DFT results

Within LAK, wolframite indium tantalate [No. 13] (-3% [100] uniaxial strain, lateral dimensions fixed) is found to have an electron band mass of 1.15 m₀.

O3-lithium chromium oxide ([0001] axis strained uniaxially by -0.8%) was studied in PBEsol (remark: not the ground state), where its electron band mass equals 1.15 m₀.

Within AM05, MgAg2HfSe4 [No. 82] (remark: doubtful) is found to have an electron band mass of 0.39 m₀.

Within HSE12, C10H2I2O2S2 [No. 14] (under 4.5 GPa pressure) (remark: doubtful) is found to have an electron band mass of 1.72 m₀.

Within rVV10, C10H8Cl2F2N2Pt [No. 2] (under 0.5 GPa pressure) is found to have an electron band mass of 1.91 m₀.

Within PBEsol, CdSnBe2Te4 [No. 5] (remark: doubtful: the gap is so narrow that the bands may be inverted) is found to have an electron band mass of 0.23 m₀.

Within SCAN, GaAlBSb3 [Cm] (remark: doubtful: the gap is so narrow that the bands may be inverted) is found to have an electron band mass of 0.20 m₀.

Within PBEsol, GeSiCSn [I212121] (+2% uniaxial strain along [010], other dimensions held) is found to have an electron band mass of 0.34 m₀.

Within r2SCAN, Na2CaBr4 [No. 139] is found to have an electron band mass of 0.42 m₀.

Within PBEsol, Ba2BiSbO6 [No. 12] (remark: doubtful) is found to have an electron band mass of 0.35 m₀.

Within PBEsol, CuVF6 [No. 148] (remark: doubtful) is found to have an electron band mass of 1.40 m₀.

Sr2NCl (strontium nitride chloride) [No. 227] was studied in OFR2, where its electron band mass equals 0.49 m₀.

Within LMBJ, C4H8N3O4P [No. 1] (under 4.5 GPa pressure) (remark: doubtful) is found to have an electron band mass of 2.73 m₀.

MgCd4S3Se2 [No. 160] was studied in PBEsol, where its electron band mass equals 0.11 m₀.

Within r2SCAN, AuRhO2 [No. 166] (+3.6% shear, axes [1-100] and [0001]) (remark: doubtful) is found to have an electron band mass of 0.53 m₀.

A free-standing 2D crystal of ZrS2 (zirconium disulfide) (at the lattice parameters of SnS2) was studied in r2SCAN, where its electron band mass equals 0.51 m₀.